DFT results

Task: estimate the r2SCAN+U result for trigonal CoSnTeO₆ (P3̄1c).
Answer: K/G 2.23, longitudinal sound velocity vL 5.95 km s⁻¹, vt 3.15 km s⁻¹, average elastic wave velocity vm 3.52 km s⁻¹, Debye characteristic temperature 463 K and κL,min 1.3 W m-1 K-1

Q: What does r²SCAN give for monoclinic Sc₈AgGa₂ (C2/m) (remark: metallic, and in good metals electrons carry most of the heat)?
A: The K/G is 2.33, the longitudinal sound velocity vL is 5.00 km s⁻¹, the vt is 2.61 km s⁻¹, the average elastic wave velocity vm is 2.92 km s⁻¹, the Debye characteristic temperature is 310 K and the κL,min is 0.72 W m-1 K-1.

Q: What does r²SCAN give for Sn4O(PO4)2 (P21/c)?
A: The K/G is 1.08, the longitudinal sound velocity vL is 3.02 km s⁻¹, the vt is 1.95 km s⁻¹, the average elastic wave velocity vm is 2.14 km s⁻¹, the Debye characteristic temperature is 251 K and the κL,min is 0.60 W m-1 K-1.

Task: estimate the r2SCAN+rVV10 result for orthorhombic Bi₃GaSe₆ (Cmc2₁).
Answer: K/G 3.02, longitudinal sound velocity vL 3.23 km s⁻¹, vt 1.55 km s⁻¹, average elastic wave velocity vm 1.74 km s⁻¹, Debye characteristic temperature 171 K and κL,min 0.38 W m-1 K-1

Q: What does r²SCAN give for trigonal Cs₂OsF₆ (P3̄m1)?
A: The K/G is 2.22, the longitudinal sound velocity vL is 2.69 km s⁻¹, the vt is 1.43 km s⁻¹, the average elastic wave velocity vm is 1.60 km s⁻¹, the Debye characteristic temperature is 179 K and the κL,min is 0.44 W m-1 K-1.

Q: What does r²SCAN give for tetragonal Sc₅Ru₄Ga (P4/mmm) (remark: metallic, and in good metals electrons carry most of the heat)?
A: The K/G is 2.27, the longitudinal sound velocity vL is 5.51 km s⁻¹, the vt is 2.90 km s⁻¹, the average elastic wave velocity vm is 3.25 km s⁻¹, the Debye characteristic temperature is 378 K and the κL,min is 0.96 W m-1 K-1.

Q: What does r2SCAN+U give for Na10Co4O9 (P-1)?
A: The K/G is 2.31, the longitudinal sound velocity vL is 5.32 km s⁻¹, the vt is 2.79 km s⁻¹, the average elastic wave velocity vm is 3.12 km s⁻¹, the Debye characteristic temperature is 385 K and the κL,min is 1.0 W m-1 K-1.

Q: What does r2SCAN+rVV10 give for C16H18N2O (P-1)?
A: The K/G is 2.05, the longitudinal sound velocity vL is 3.62 km s⁻¹, the vt is 1.97 km s⁻¹, the average elastic wave velocity vm is 2.20 km s⁻¹, the Debye characteristic temperature is 315 K and the κL,min is 0.97 W m-1 K-1.

Q: What does r2SCAN+rVV10 give for rhombohedral Zn(NO₃)₂ (R3)?
A: The K/G is 1.99, the longitudinal sound velocity vL is 4.51 km s⁻¹, the vt is 2.48 km s⁻¹, the average elastic wave velocity vm is 2.76 km s⁻¹, the Debye characteristic temperature is 375 K and the κL,min is 1.1 W m-1 K-1.

Task: estimate the r2SCAN+rVV10 result for orthorhombic Sr₃SbAs (Pmmn).
Answer: K/G 1.64, longitudinal sound velocity vL 3.88 km s⁻¹, vt 2.25 km s⁻¹, average elastic wave velocity vm 2.50 km s⁻¹, Debye characteristic temperature 227 K and κL,min 0.44 W m-1 K-1

Q: What does r²SCAN give for triclinic Ba₄Bi₃F₁₇ (P1)?
A: The K/G is 2.32, the longitudinal sound velocity vL is 4.11 km s⁻¹, the vt is 2.15 km s⁻¹, the average elastic wave velocity vm is 2.41 km s⁻¹, the Debye characteristic temperature is 286 K and the κL,min is 0.74 W m-1 K-1.

Q: What does r2SCAN+rVV10 give for orthorhombic Rb₂MoS₄ (Pnma)?
A: The K/G is 1.78, the longitudinal sound velocity vL is 3.22 km s⁻¹, the vt is 1.83 km s⁻¹, the average elastic wave velocity vm is 2.03 km s⁻¹, the Debye characteristic temperature is 196 K and the κL,min is 0.40 W m-1 K-1.

Q: What does r²SCAN give for orthorhombic TiNbCr (Imma) (remark: metallic, and in good metals electrons carry most of the heat)?
A: The K/G is 2.67, the longitudinal sound velocity vL is 5.22 km s⁻¹, the vt is 2.61 km s⁻¹, the average elastic wave velocity vm is 2.93 km s⁻¹, the Debye characteristic temperature is 343 K and the κL,min is 0.90 W m-1 K-1.

Q: What does r²SCAN give for orthorhombic ScCo₅Ga₇ (Imm2) (remark: metallic, and in good metals electrons carry most of the heat)?
A: The K/G is 1.84, the longitudinal sound velocity vL is 5.47 km s⁻¹, the vt is 3.07 km s⁻¹, the average elastic wave velocity vm is 3.42 km s⁻¹, the Debye characteristic temperature is 426 K and the κL,min is 1.1 W m-1 K-1.

Task: estimate the r2SCAN+rVV10 result for monoclinic La₄B₄Br₅ (C2/m) (remark: metallic, and in good metals electrons carry most of the heat).
Answer: K/G 1.53, longitudinal sound velocity vL 3.25 km s⁻¹, vt 1.92 km s⁻¹, average elastic wave velocity vm 2.13 km s⁻¹, Debye characteristic temperature 215 K and κL,min 0.45 W m-1 K-1

Q: What does r²SCAN give for rhombohedral Ba₂Pd₆ZnB (R3̄m) (remark: metallic, and in good metals electrons carry most of the heat)?
A: The K/G is 3.07, the longitudinal sound velocity vL is 3.89 km s⁻¹, the vt is 1.85 km s⁻¹, the average elastic wave velocity vm is 2.09 km s⁻¹, the Debye characteristic temperature is 231 K and the κL,min is 0.58 W m-1 K-1.

Task: estimate the r²SCAN result for orthorhombic Hf₂Cu₂Sn (Cmmm) (remark: metallic, and in good metals electrons carry most of the heat).
Answer: K/G 2.36, longitudinal sound velocity vL 4.20 km s⁻¹, vt 2.18 km s⁻¹, average elastic wave velocity vm 2.44 km s⁻¹, Debye characteristic temperature 280 K and κL,min 0.71 W m-1 K-1

Q: What does r²SCAN give for Nb6IrAu (Pm-3) (remark: metallic, and in good metals electrons carry most of the heat)?
A: The K/G is 2.33, the longitudinal sound velocity vL is 5.45 km s⁻¹, the vt is 2.85 km s⁻¹, the average elastic wave velocity vm is 3.19 km s⁻¹, the Debye characteristic temperature is 366 K and the κL,min is 0.93 W m-1 K-1.

Q: What does r2SCAN+U give for rhombohedral Fe₃B₇O₁₃Cl (R3c)?
A: The K/G is 1.67, the longitudinal sound velocity vL is 8.60 km s⁻¹, the vt is 4.97 km s⁻¹, the average elastic wave velocity vm is 5.51 km s⁻¹, the Debye characteristic temperature is 777 K and the κL,min is 2.3 W m-1 K-1.

Q: What does r²SCAN give for trigonal AgTe₂O₆ (P3̄1m) (remark: metallic, and in good metals electrons carry most of the heat)?
A: The K/G is 3.82, the longitudinal sound velocity vL is 4.19 km s⁻¹, the vt is 1.84 km s⁻¹, the average elastic wave velocity vm is 2.08 km s⁻¹, the Debye characteristic temperature is 256 K and the κL,min is 0.75 W m-1 K-1.

Task: estimate the r²SCAN result for hexagonal Ba₅Os₃O₁₅Cl (P6₃cm).
Answer: K/G 2.30, longitudinal sound velocity vL 3.76 km s⁻¹, vt 1.97 km s⁻¹, average elastic wave velocity vm 2.20 km s⁻¹, Debye characteristic temperature 255 K and κL,min 0.65 W m-1 K-1

Q: What does r²SCAN give for hexagonal Ba₅Ga₂Al₃Ge (P6̄m2) (remark: metallic, and in good metals electrons carry most of the heat)?
A: The K/G is 1.58, the longitudinal sound velocity vL is 3.63 km s⁻¹, the vt is 2.13 km s⁻¹, the average elastic wave velocity vm is 2.36 km s⁻¹, the Debye characteristic temperature is 225 K and the κL,min is 0.45 W m-1 K-1.

Q: What does r2SCAN+rVV10 give for monoclinic C₁₂H₂₂ClNO₄ (P2₁)?
A: The K/G is 2.21, the longitudinal sound velocity vL is 4.08 km s⁻¹, the vt is 2.17 km s⁻¹, the average elastic wave velocity vm is 2.42 km s⁻¹, the Debye characteristic temperature is 359 K and the κL,min is 1.2 W m-1 K-1.

Task: estimate the r²SCAN result for tetragonal Ni₄Al (I4/m) (remark: metallic, and in good metals electrons carry most of the heat).
Answer: K/G 2.33, longitudinal sound velocity vL 6.30 km s⁻¹, vt 3.29 km s⁻¹, average elastic wave velocity vm 3.68 km s⁻¹, Debye characteristic temperature 494 K and κL,min 1.5 W m-1 K-1